Calculated properties

[r2SCAN on r2SCAN+rVV10 geometries] bare Mo(110) surface, surface Mo atom (bonded to H and 10 Mo, and to Si of the adsorbate; level with the adsorbate-free surface's top heavy atom; one of 2 alike) beside reacted SiH4 (split into SiH (on Mo) and 3 × H (on Mo)), at a coverage of 0.89/nm² (remark: other products may be lower): Mo Bader charge (ground state) = 0.10 e, final-state Bader charge of Mo, including the core-hole charge = -0.39 e, range of initial-state Mo 3d5/2 core-level shifts among like atoms (max − min) = 0.19 eV
[DD-PBE0 on HSE06 geometries] corundum (alumina), iron atom occupying an aluminum lattice site (Fe(Al)), charge -2, spin 3/2, about C3 symmetry, nucleus: Al with 6 O at 1.77 to 2.03 Å, 3.1 Å from the atom with the most spin, mean of 3 alike: ²⁷Al quadrupolar coupling constant = -6.44 MHz, Voronoi spin population of the atom = 0.000 electrons
[RPBE on r2SCAN+rVV10 geometries] short-circuited Pt(001)/BaTiO3(001)/Pt(001) capacitor with a tetragonal P4mm film, 17 cation planes thick, ending in TiO2, fcc Pt strained to fit the film, abrupt single-domain model (remark: the same calculation in HSE06 missed its lab check; carriers spilled into the film in r2SCAN+rVV10, so barriers and fields reflect a pinned band edge, not the interface): Schottky barrier for electrons Φ_Bn (P away from the contact) = 0.25 eV, electron Schottky barrier height with polarization pointing toward the interface = -0.28 eV, hole Schottky barrier height with polarization pointing away from the interface = 1.64 eV, hole barrier Φ_h at the interface with positive bound polarization charge = 2.18 eV
[rev-vdW-DF2//r2SCAN+rVV10] a-Si3N4 slab terminated by NH2 (4.3 nm⁻²) and NH (4.3 nm⁻²), reaction N-H* + MoO2Cl2 → N-MoO2Cl* + HCl at a full inhibitor layer of trichloro(propyl)silane (bound by Si(nPr)Cl3 + H* → SiC3H7Cl2* + HCl; 2.6 per nm²), less one molecule per cell,, 1.16 nm² surface unit cell (remark: not checked against measurements; from a constrained structure, not a true saddle; its edge-sharing tetrahedra may be unusually reactive; one patch of a glass that a learned potential made; the slab has a lower form): transition-state level, with the zero of energy at the separated reactants = 0.46 eV, activation barrier relative to the adsorbed state = 0.94 eV
[r2SCAN+rVV10] zinc blende Al0.75Sc0.25N with Zn on 2.08% of the cation sites and O on 2.08% of the anion sites, stress-free, one quasi-random Al35Sc12ZnN47O cell (remark: the same calculation in HSE06 missed its lab check): calculated band gap (counting any defect levels) = 3.16 eV
[rev-vdW-DF2] amorphous SiO2 with 4.1 OH/nm², band of the torsion of OH bonded to Si (one mode per cell) at the reacting site before the step O-H* + O-SiMe2(NMe2)* → (O)2SiMe2* + HNMe2 (earlier: SiMe2(NMe2)2 binds at O-H and loses NMe2 as HNMe2), 1.5 nm² supercell (remark: not checked against measurements; one small patch, and a learned potential made the glass): infrared band strength per cell for out-of-plane polarisation = 1.1 km/mol
[PBE0-D3(BJ)] gas-phase reaction InMe2(NHEt) → InMe2 + NHEt (remark: not checked against measurements): bond dissociation enthalpy at 298 K = 275.4 kJ/mol, entropy of reaction at 298 K and 1 bar = 174 J/(mol K)
[RPBE + defect scattering theory] gold (No. 225), substitutional niobium dopant (Nb(Au)): specific residual resistivity (dilute limit) = 17.0 μΩ cm per at.%
[r2SCAN+rVV10] amorphous CaMgSi2O6 network, reaction Si-O + H2O → Si-OH + H-O of one molecule with one Si-O bond, at one 1.61 Å bond picked for a low transition state, with the attacked Si bonded to 4 O, and the leaving O to 1 Si and 3 Ca at angles of 94°, 105° and 136° to the bond, at the transition state (remark: a learned potential made the glass; other bonds change too; the highest of 2 saddles; the attacked bond doesn't fully break): wavenumber of the imaginary mode with the remaining glass immobilised = 118 cm-1, distance between the attacked Si and the leaving O = 1.68 Å, distance between the attacked Si and the O of the molecule = 2.35 Å, r(O_mol···H_transferred) = 2.46 Å, d(O_leaving–H_transferred) = 0.99 Å
[r2SCAN + dilute-defect thermodynamics] ScAl (Pm-3m), interstitial Al, Al-Al dumbbell on Al's site, oriented about ⟨-111⟩ (remark: not checked against measurements): Arrhenius formation energy at 300 °C at exact stoichiometry = 3.33 eV, apparent defect formation energy at 300 °C, 0.2 at.% excess Al = 2.76 eV, apparent defect formation energy at 300 °C, 0.2 at.% excess Sc = 3.74 eV
[PBE0-D3(BJ)] gaseous Sn(nPr)Cl3: Sn-C bond length (central atom to ligand) = 2.136 Å, Sn-Cl bond length (central atom to ligand) = 2.319 Å, intrinsic atomic orbital charge on the central Sn = 1.25 e, atoms-in-molecules (AIM) charge of the central Sn atom = 1.89 e
[r2SCAN+rVV10] pristine Ru(0001), MoO2Cl2 adsorbed on a full inhibitor layer of 3-hexyne (bound by hexyne → C6H9* + ½ H2; 3.2 per nm²), 1.57 nm² surface unit cell: nearest-neighbour distance from the molecule's O to inhibitor H = 2.49 Å, precursor Mo height above the top non-hydrogen atom of the undisturbed layer = 2.2 Å, net molecular charge in the adsorbed state (Bader partitioning) = -0.38 e
[CCSD(T)//ωB97X-D3(BJ)] polar dissociation GeH3 + e⁻ → H⁻ + GeH2⁺ (weakly associated fragments) + e⁻ in the gas phase (remark: not checked against measurements): thermochemical reaction threshold ΔE(0 K) = 10.61 eV
[r2SCAN with HSE06 band edges] ordered Hf0.5Zr0.5O2 (No. 4), boron atom occupying a hafnium lattice site (B(Hf)), ordered alloy (remark: the carriers may be the host's own; a charge may not be stable; a further charge may be stable; this method missed its lab check): maximum stable charge state, q_max = 3 e
[r2SCAN] InGaZnO4 (P2/m), interstitial In, Ga and Zn ordered in rows, charge +3, on the In site with 6 O at 2.17 to 2.23 Å (remark: such values missed their lab check): O 1s core-electron binding energy shift ΔCEBE referenced to defect-free bulk (initial-state model, mean of 2 atoms at a distance of 2.1 Å from the defect centre) = 1.36 eV, O 1s core-electron binding energy shift ΔCEBE referenced to defect-free bulk (initial-state model, mean of 2 atoms at a distance of 2.3 Å from the defect centre) = 1.01 eV, O 1s core-electron binding energy shift ΔCEBE referenced to defect-free bulk (initial-state model, mean of 2 atoms at a distance of 2.4 Å from the defect centre) = 1.00 eV, O 1s core-electron binding energy shift ΔCEBE referenced to defect-free bulk (initial-state model, mean of 2 atoms at a distance of 3.2 Å from the defect centre) = 1.38 eV, O 1s core-electron binding energy shift ΔCEBE referenced to defect-free bulk (initial-state model, mean of 2 atoms at a distance of 4.7 Å from the defect centre) = 1.13 eV, O 1s core-electron binding energy shift ΔCEBE referenced to defect-free bulk (initial-state model, mean of 2 atoms at a distance of 4.8 Å from the defect centre) = 1.08 eV
[HISS] hydrogen interstitial near the heterointerface of an amorphous Al2O3 film on amorphous InGa3Zn2O8, distance to interface 2 = 3.0 Å, in a-InGa3Zn2O8, CN(O) = 1 at q = +1, CN(Ga) = 1 and CN(In) = 1 at q = -1 (remark: one site in one model; one charge is only metastable; its depth differs with its charge; the same calculation in HSE06 missed its lab check): (+1/0) charge transition level above the VBM of amorphous InGa3Zn2O8 = 7.86 eV